DFT results

At the transition-state theory on r2SCAN+rVV10 level, a lone Al adatom at a step of Pt(100) whose edge runs along a close-packed row (remark: this method missed its lab check on barriers; the program warned about an electronic state) shows a single-path hop rate of a step-attached adatom along the step foot at 25 °C of 0.30 s⁻¹, a single-path hop rate of a step-attached adatom along the step foot at 100 °C of 140 s⁻¹, a single-path hop rate of a step-attached adatom along the step foot at 250 °C of 170000 s⁻¹ and a single-path hop rate of a step-attached adatom along the step foot at 400 °C of 8.4e+06 s⁻¹.